Simulation summary

| Compound | System | Functional | Remark | Result |
|---|---|---|---|---|
| Si-terminated fluorite CoSi2(111) under a thin melt-quenched SiC layer | layer areal density 44 atoms nm⁻², mean over 2 realizations, cleaved with the outermost plane 0.77 Å above the underlying (Co) plane, surface cell of 147 Å² | r²SCAN + Boltzmann transport | this method missed its lab check on pure metals; a learned potential made the layer | 1 - p (0 for a specular surface) 0.833; surface-scattering contribution to the resistivity–thickness product per surface, thick-film limit 15.73 μΩ cm nm |
| Al-terminated θ-CuAl2(110) with a flat, clean surface | termination whose next layer down is (Cu) at a depth of 0.77 Å, minimal surface unit cell | PBEsol + Boltzmann transport | the same calculation in r2SCAN missed its lab check on pure metals | 1 - p (0 for a specular surface) 0.242; direction-averaged (ρ − ρ_bulk)·d per surface of a thick film 3.02 μΩ cm nm; thickness-normalized surface resistivity contribution, Δρ·t per surface, thick film, [001] current direction 2.04 μΩ cm nm; thickness-normalized surface resistivity contribution, Δρ·t per surface, thick film, [11̄0] current direction 4.00 μΩ cm nm; diffuse scattering fraction 1 - p before relaxation (0 for specular scattering) 0.337; (ρ − ρ_bulk)·d per surface of a thick film in the fully diffuse limit 12.49 μΩ cm nm |